We ran DFT-r2SCAN on the neutral In vacancy (VIn) in wurtzite InN in P63mc (In-rich limit, 36-atom supercell) and found that its formation enthalpy is 6.45 eV. We ran PBE+D3(BJ) on a sheet of BiSb5Te9 in Cm (2 layers) and found that its energy of cleavage is 0.46 J/m². We ran DFT-r2SCAN on a (010)-oriented Au1 Ca3 surface in Pnma (4.9 Å slab) and found that its electron work function is 2.53 eV. We ran HSE06@PBE on a neutral H vacancy (next to 1 P) in H4PF in P63mc (36-atom cell) (remark: doubtful) and found that its computed largest energy gap near the Fermi level is 3.279 eV.